crystal & symmetry & theory & result \\
\hline
Pd8Zn3P2 & Cmmm & DFT-r2SCAN & avg. Bader charge (Pd) -0.17 e; avg. Bader charge (Zn) 0.42 e; avg. Bader charge (P) 0.03 e \\
marcasite-type cobalt diarsenide & - & DFT-r2SCAN & avg. Bader charge (Co) 0.15 e; avg. Bader charge (As) -0.08 e \\